DFT results

Bi2FeAlO6 in R3, uniaxially strained by +3% along [0001] by PBE → mean ε_trans -0.284 %
WMoN in I4_1md, uniaxially strained by +2% along [110] by PBEsol → mean ε_trans -0.630 %
Fe7O8 in R-3m, uniaxially strained by -1.5% along [0001] by PBEsol → mean ε_trans 0.619 %
lanthanum lutetium oxide (LaLuO3) in P3m1, uniaxially strained by +2% along [0001] by PBEsol → mean ε_trans -0.454 %